Calculated properties

## adsorbate-free Pt(111) surface, ordered monolayer of the carboxylic acid C8H8O2 (R-COOH → RCOO* + ½ H2, R = benzyl)
BEEF-vdW on rev-vdW-DF2 geometries results
remark: this kind of calculation missed its lab check
surface density that minimises the energy per adsorbed molecule (3.75, 4.28 and 5 compared): 3.75 molecules/nm²

## clean rutile GeO2 (110) surface, ordered monolayer of the alcohol C8H18O (R-OH → RO* + H*, R = octyl, H* on a surface anion)
r2SCAN+rVV10 on rev-vdW-DF2 geometries results
remark: this kind of calculation missed its lab check; sensitive to the slab's thickness; at one density or more, protons moved, so the layer isn't quite the equation's product
surface density that minimises the energy per adsorbed molecule (2.8, 3.74 and 4.2 compared): 2.80 molecules/nm²

## pristine m-HfO2(001), ordered monolayer of the phosphonic acid C6H2F5O3P (R-PO(OH)2 → RPO3H* + H*, R = pentafluorophenyl, H* on a surface anion)
rev-vdW-DF2 results
remark: this kind of calculation missed its lab check; at one density or more, protons moved, so the layer isn't quite the equation's product; at one density or more, includes a rearrangement of the surface; at one density or more, the reference surface relaxed to a lower form
surface density that minimises the energy per adsorbed molecule (1.9, 2.53 and 3.79 compared): 1.90 molecules/nm²

## bare CoSi2(111), ending in a Si-Co-Si trilayer, ordered monolayer of the amine C4H11N (R-NH2 → RNH2*, R = butyl)
r2SCAN+rVV10 on rev-vdW-DF2 geometries results
remark: this kind of calculation missed its lab check; at one density or more, not every molecule is bonded to the surface
surface density that minimises the energy per adsorbed molecule (3.28, 4.1 and 5.47 compared): 3.28 molecules/nm²

## clean h-La2O3(0001) surface, ordered monolayer of the phosphonic acid C10H6F17O3P (R-PO(OH)2 → RPO3H* + H*, R = 1H,1H,2H,2H-perfluorodecyl, H* on a surface anion)
r2SCAN+rVV10 on rev-vdW-DF2 geometries results
remark: this kind of calculation missed its lab check; at one density or more, protons moved, so the layer isn't quite the equation's product; at one density or more, includes a rearrangement of the surface
surface density that minimises the energy per adsorbed molecule (2.49, 2.99 and 3.74 compared): 2.99 molecules/nm²

## bare RuAl(110) surface, ordered monolayer of the alcohol C10H5F17O (R-OH → RO* + ½ H2, R = 1H,1H,2H,2H-perfluorodecyl)
BEEF-vdW on rev-vdW-DF2 geometries results
remark: this kind of calculation missed its lab check; r2SCAN+rVV10's magnetism here may be an artefact
surface density that minimises the energy per adsorbed molecule (2.28, 2.66 and 3.19 compared): 3.19 molecules/nm²

## adsorbate-free Ti(0001) surface, ordered monolayer of the phosphonic acid C8H19O3P (R-PO(OH)2 → RPO3H* + ½ H2, R = octyl)
BEEF-vdW on rev-vdW-DF2 geometries results
remark: this kind of calculation missed its lab check; r2SCAN+rVV10's magnetism here may be an artefact; at one density or more, without spin, though the layer may be magnetic; at one density or more, a packing with broken molecules is lower, so the layer may not last; at one density or more, a packing that reacted further is lower, so the layer may not last
surface density that minimises the energy per adsorbed molecule (3.37, 3.85 and 4.49 compared): 3.37 molecules/nm²

## bare Co(0001), ordered monolayer of the thiol C18H38S (R-SH → RS* + ½ H2, R = octadecyl)
r2SCAN+rVV10 on rev-vdW-DF2 geometries results
remark: this kind of calculation missed its lab check
surface density that minimises the energy per adsorbed molecule (3.81, 4.76 and 5.44 compared): 3.81 molecules/nm²